DFT results

Task: estimate the B3LYP-D4/C-PCM with 12 explicit outer waters result for aqueous-phase [Cu(C2H4NO2)2(H2O)2] (octahedral, doublet, ligand bound by 2 amine N and 2 carboxyl O; ligand, in any protonation state: glycinate).
Answer: average Cu–O(carboxyl) bond length 2.010 angstrom, avg. d(Cu–N_amine) 2.022 angstrom, Cu–water bond distance (avg.) 2.498 angstrom, number of solute–outer water hydrogen bonds with the solute as donor 8 and number of H-bonds accepted by the solute from the outer waters 6